First-principles data

Crystal, Case, Theory, Remark, Stable defect charge state q from VBM to CBM of Si [e]
structural model 3 of the Si(001)/SiO2 interface, "Si dangling bond (backed by three Si, a centre of the Pb family) with added F near the interface, 0.9 Å into the Si from interface 1", HSE06, one site in one model; shallow levels aren't counted; a lower structure may be missing, 0.00